{"compound": "Fe3Al2", "space_group": "Fdd2", "method": "r2SCAN", "remark": "doubtful: it includes the strain energy of another functional's geometry", "formation energy [eV/atom]": -0.15}
{"compound": "LaAu4Ag2", "space_group": "I4/mmm", "system": "Pb_Ag, Pb doping level: 12.5%", "method": "PBEsol", "density of states within about 0.4 eV of the Fermi level [states/eV per atom]": 0.438}